Crystal & Theory & Remark & Adatom–Ti bond length (shortest) at the most stable site [Å] & Vertical adatom height in the most favourable adsorption site, referenced to the clean surface's outermost atom [Å] & Magnitude of the Hirshfeld atomic spin population N↑ − N↓ of the adatom at the minimum-energy site [Bohr magnetons] \\
\hline
P adatom on Ti(0001) & PBEsol & the program warned about an electronic state & 2.37 & 1.48 & 0.00 \\